Computed values

At the rev-vdW-DF2//r2SCAN+rVV10 level, the etch step (*O)SiF3 + ClF3(g) → *OClF2 + SiF4(g) (ClF3 breaking the last Si-O back bond; once the site has reacted with 1 HF) on hydroxylated α-quartz SiO2(0001) (9.7 geminal silanols/nm²) (1.44 nm² cell) (remark: r2SCAN+rVV10 missed its lab check on barriers; a lower path may exist) shows an activation barrier relative to the adsorbed reactants of 1.24 eV, a ΔETS vs. isolated reactants of 0.76 eV and a backward barrier from the surface-bound products of 0.89 eV.